Simulation summary

1. monoclinic HfO2 (space group P21/c), C on O's site next to In on Hf's site, charge 0, spin 1/2, on the O site with 3 Hf at a mean 2.08 Å, about C1 symmetry, nucleus: O with 3 Hf at 2.13 to 2.18 Å and 1 In at 2.42 Å, 2.87 Å from the atom with the most spin: PBEsol on HSE06 geometries isotropic ¹⁷O hyperfine coupling a -4.65 MHz, axial ¹⁷O hyperfine coupling b (A∥ = a + 2b) -3.03 MHz, net spin on the atom (in its Voronoi cell) 0.021 electrons
2. corundum (alumina), yttrium atom occupying an aluminum lattice site complexed with an oxygen interstitial, charge -1, spin 1/2, about C1 symmetry, nucleus: O with 2 Al at 1.85 Å, 1 O at 1.86 Å and 1 Y at 2.18 Å, part of the defect, 1.86 Å from the atom with the most spin: DFT-HSE06 (remark: this charge is never the stable one) isotropic ¹⁷O hyperfine coupling a -105 MHz, axial ¹⁷O hyperfine coupling b (A∥ = a + 2b) -75.6 MHz, quadrupole coupling eQVzz/h of ¹⁷O -5.60 MHz, field-gradient asymmetry η 0.64, net spin on the atom (in its Voronoi cell) 0.429 electrons, net s spin on the atom (in its PAW sphere) 0.015 electrons
3. rutile germanium dioxide (space group No. 136), gallium atom occupying a germanium lattice site, charge 0, spin 1/2, about Cs symmetry, nucleus: O with 3 Ge at 1.87 to 1.93 Å, 2.6 Å from the atom with the most spin, mean of 2 alike: DD-PBE0 on HSE06 geometries isotropic ¹⁷O hyperfine coupling a -2.34 MHz, axial ¹⁷O hyperfine coupling b (A∥ = a + 2b) -5.01 MHz, quadrupole coupling eQVzz/h of ¹⁷O 7.50 MHz, net spin on the atom (in its Voronoi cell) 0.024 electrons
4. HZO (space group No. 7), tantalum atom occupying a hafnium lattice site complexed with hydrogen in an interstitial position, polar orthorhombic phase, Hf and Zr in alternate (001) planes, charge +1, spin 1/2, about C1 symmetry, nucleus: O with 1 Ta at 2.13 Å, 2 Zr at 2.16 to 2.26 Å, 1 Hf at 2.26 Å and 1 H at 2.43 Å, 2.13 Å from the atom with the most spin: PBEsol on HSE06 geometries (remark: this charge is never the stable one) isotropic ¹⁷O hyperfine coupling a 1.87 MHz, axial ¹⁷O hyperfine coupling b (A∥ = a + 2b) -3.62 MHz, quadrupole coupling eQVzz/h of ¹⁷O 0.96 MHz, net spin on the atom (in its Voronoi cell) 0.037 electrons
5. α-quartz SiO2 (space group P3221), Ga on Si's site next to Ge on Si's site, charge 0, spin 1/2, about C1 symmetry, nucleus: O with 1 Ge at 1.81 Å and 1 Ga at 2.01 Å, with the most spin: DD-PBE0 on HSE06 geometries (remark: HSE06, which gave the structure, may spread the hole too far) isotropic ¹⁷O hyperfine coupling a -62.3 MHz, axial ¹⁷O hyperfine coupling b (A∥ = a + 2b) -139 MHz, quadrupole coupling eQVzz/h of ¹⁷O -14.6 MHz, net spin on the atom (in its Voronoi cell) 0.957 electrons
6. m-zirconia, magnesium atom occupying a zirconium lattice site complexed with a niobium atom occupying a zirconium lattice site, charge -2, spin 1/2, about C1 symmetry, nucleus: O with 3 Zr at 2.13 to 2.27 Å and 1 Nb at 2.19 Å, 2.19 Å from the atom with the most spin: r2SCAN on HSE06 geometries (remark: in a test radical the isotropic part was over 25% off the all-electron value) isotropic ¹⁷O hyperfine coupling a -2.15 MHz, axial ¹⁷O hyperfine coupling b (A∥ = a + 2b) -3.00 MHz
7. monoclinic gallium oxide, calcium atom occupying a gallium lattice site complexed with a gallium interstitial, charge +1, spin 1/2, on the Ga site with 6 O at a mean 2.00 Å, about C1 symmetry, nucleus: O with 3 Ga at 1.84 to 1.94 Å, 2.91 Å from the atom with the most spin: r2SCAN on HSE06 geometries (remark: this charge is never the stable one; in a test radical the isotropic part was over 25% off the all-electron value) isotropic ¹⁷O hyperfine coupling a -90.4 MHz, axial ¹⁷O hyperfine coupling b (A∥ = a + 2b) -13.4 MHz
8. periclase (magnesium oxide), titanium atom occupying a magnesium lattice site, charge +1, spin 1/2, about D4h symmetry, nucleus: O with 1 Ti at 2.01 Å and 5 Mg at 2.14 to 2.21 Å, 2.01 Å from the atom with the most spin, mean of 2 alike: DFT-HSE06 isotropic ¹⁷O hyperfine coupling a 2.21 MHz, axial ¹⁷O hyperfine coupling b (A∥ = a + 2b) -0.37 MHz, quadrupole coupling eQVzz/h of ¹⁷O -0.17 MHz, field-gradient asymmetry η 0.00, net spin on the atom (in its Voronoi cell) -0.006 electrons, net p spin on the atom (in its PAW sphere) -0.010 electrons
9. rutile tin dioxide, nitrogen atom occupying an oxygen lattice site complexed with a nitrogen atom occupying an oxygen lattice site, charge 0, spin 1, about C2h symmetry, nucleus: O with 3 Sn at 2.06 to 2.07 Å, 2.93 Å from the atom with the most spin, mean of 4 alike: DFT-HSE06 isotropic ¹⁷O hyperfine coupling a -1.31 MHz, axial ¹⁷O hyperfine coupling b (A∥ = a + 2b) -1.24 MHz, quadrupole coupling eQVzz/h of ¹⁷O 6.49 MHz, field-gradient asymmetry η 0.08, net spin on the atom (in its Voronoi cell) 0.012 electrons, net p spin on the atom (in its PAW sphere) 0.010 electrons